DFT results

DFT (r2SCAN) gives the Ag-C pair (Ag on Cu's site and interstitial C) in Cu [Fm-3m] (108-site supercell) (remark: not checked against measurements; only an order of magnitude, with no vibrational entropy) a log₁₀ K<sub>pair</sub> at 100 °C (dilute-limit equilibrium ratio of pair concentration to the product of isolated-solute concentrations, all per host atom) of 2.2 and a log₁₀ K<sub>pair</sub> at 400 °C (dilute-limit equilibrium ratio of pair concentration to the product of isolated-solute concentrations, all per host atom) of 1.8.